Task: estimate the HSE06 hybrid DFT result for the lanthanum-tantalum pair (La_Hf–Ta_Hf) in polar orthorhombic hafnium oxide [Pca2_1] (charge +1, spin 1/2, about C1 symmetry, nucleus: Hf with 7 O at 2.02 to 2.24 Å, 2.09 Å from the atom with the most spin) (remark: a lower, rearranged state exists; the electron may be partly the host's own; the isotropic part lacks core polarization).
Answer: ¹⁷⁷Hf HFC principal value A_ii (lowest in magnitude) -23.7 MHz, intermediate-magnitude principal value of the ¹⁷⁷Hf hyperfine tensor -25.4 MHz and ¹⁷⁷Hf principal hyperfine coupling constant (largest in magnitude) -27.3 MHz